Calculations on the hcp Ru(0001) / 1 atomic plane of rock-salt TiN(001) / hcp Ru(0001) junction (bottom layer first, near-coincidence cell with 16, 11 and 16 surface unit cells, strain no more than 2.1%, twist angles between neighbouring crystals' close-packed directions θ<sub>1</sub> = 4°, θ<sub>2</sub> = 4°) with GGA-PBEsol (remark: the same calculation in r2SCAN missed its lab check; an idealized interface; a layer is distorted or partly rebuilt; a lower structure may exist) yield a work of adhesion W<sub>ad</sub> between the bottom Ru layer and the TiN of 2.75 J m-2.